Computed values

Q: What does r2SCAN give for the (1 0 0) facet of nickel silicide Ni2Si (space group P4/nmm, No. 129) (d_slab = 15.3 Å)?
A: The E_vac − EF is 4.8 eV.
As measured, Ni2Si (Pnma) has a work function of 4.94 eV.

Q: What does r2SCAN give for a (101) film of Mg2PdSn2 (about 9 Å thick (on the ordered crystal's own axes), with Cd for the outermost Mg)?
A: The E_vac − EF is 4.0 eV.